First-principles data

Li-P co-doped wurtzite GaN with 8.33% Li and 8.33% P on the cation sites, zero stress, one Ga<sub>40</sub>Li<sub>4</sub>P<sub>4</sub>N<sub>48</sub> SQS supercell, coherent switching path through the planar layered-hexagonal structure / PBEsol (remark: the same calculation in r2SCAN+rVV10 missed its lab check; real films switch at far lower fields) / forward intrinsic coercive field (maximum-slope estimate from the switching path): 33.8 MV/cm / backward-switching intrinsic E<sub>c</sub>, from the steepest gradient of the energy–polarization path: 34.8 MV/cm
Pca2₁ ZrO<sub>2</sub> with 6.25% Lu on cation sites, compensated by vacancies on 1.56% of O sites, biaxially strained (+2%) (111) film, single Zr<sub>30</sub>Lu<sub>2</sub>O<sub>63</sub> SQS, coherent polarization reversal, O-crossing path through Pbcm (cation planes traversed) / LDA (remark: the same calculation in r2SCAN+rVV10 missed its lab check; real films switch at far lower fields) / forward intrinsic coercive field (maximum-slope estimate from the switching path): 18.2 MV/cm / backward-switching intrinsic E<sub>c</sub>, from the steepest gradient of the energy–polarization path: 17.1 MV/cm
polar orthorhombic (Pca21) Hf0.5Zr0.5O2 with Sc on 3.12% of the cation sites and P on 3.12% of the cation sites, stress-free, one quasi-random Hf15Zr15ScPO64 cell, uniform polarization reversal through the tetragonal structure / r2SCAN+rVV10 (remark: this method missed its lab check; the tetragonal structure is distorted; real films switch at far lower fields) / forward intrinsic coercive field (maximum-slope estimate from the switching path): 49.5 MV/cm / backward-switching intrinsic E<sub>c</sub>, from the steepest gradient of the energy–polarization path: 30.0 MV/cm
wurtzite AlN with Zn on 25% of the cation sites and Ge on 25% of the cation sites, stress-free, one quasi-random Al24Zn12Ge12N48 cell, uniform polarization reversal through the layered hexagonal structure / r2SCAN+rVV10 (remark: this method missed its lab check; real films switch at far lower fields) / forward intrinsic coercive field (maximum-slope estimate from the switching path): 42.3 MV/cm / backward-switching intrinsic E<sub>c</sub>, from the steepest gradient of the energy–polarization path: 39.7 MV/cm